{"compound": "bare TiN(100) surface", "system": "reaction [C6H6N]* + WOCl4 → Cl* + [C6H6N]WOCl3 at a full inhibitor layer of aniline (bound by aniline → C6H6N* + ½ H2; 4.5 per nm²), 1.78 nm² cell, gas at 10 Pa", "method": "transition-state theory on r2SCAN+rVV10", "remark": "not checked against measurements; from a constrained structure, not a true saddle; the top may be a constrained point on the way into the layer; with estimated vibrations", "log10 of the reaction probability per collision (400 °C)": -10.6}